With r2SCAN meta-GGA, we obtain for a H_i center in α-Ta3Ge a H–host binding energy for a single guest atom of 0.52 eV, a volume occupied by a single inserted H atom of 1.4 Å^3 and a change in total cell magnetisation on addition of one hydrogen atom of 0.00 μ_B.